Computed values

a shorted capacitor of tetragonal (P4mm) PbZr0.5Ti0.5O3 (001) between Al(001) electrodes, 16 cation planes thick, ending in (Zr,Ti)O2 below and PbO above, ordered alloy, fcc Al strained to fit the film, abrupt single-domain model, polarized away from the top interface, at the interface that the polarization points toward by r2SCAN+rVV10 (remark: not checked against measurements) -> areal density of Ti(film)–Al(electrode) contacts 12.6 per nm², length of the shortest contact between titanium in the film and aluminum in the electrode 3.17 angstrom, average contact length d_avg from titanium in the film to aluminum in the electrode 3.18 angstrom, areal density of Zr(film)–Al(electrode) contacts 12.6 per nm², length of the shortest contact between zirconium in the film and aluminum in the electrode 3.17 angstrom, average contact length d_avg from zirconium in the film to aluminum in the electrode 3.18 angstrom